VSi2I6 (C2/m) was studied in r2SCAN+rVV10, where its average distance from the Si site to its 6 nearest neighbors equals 2.940 Å.
Within PBEsol, In5AlN6 (indium aluminum nitride) (R3, rhombohedral) is found to have a formation energy per atom of -0.22 eV atom⁻¹.